DFT results

| crystal | space group | system | theory | Bader charge of O (ground state) [e] | change in the Bader charge of O (from the perfect crystal) [e] |
|---|---|---|---|---|---|
| InGaZnO4 | P2/m, monoclinic | interstitial H atom adjacent to a vacant In site, Ga and Zn ordered in rows, charge -2, on the In site with 6 O at 2.15 to 2.21 Å, atom: O with 1 H at 0.98 Å, 1 Zn at 2.03 Å and 2 In at 2.23 Å, 1.0 Å from the defect | DFT-r2SCAN | -1.30 | -0.02 |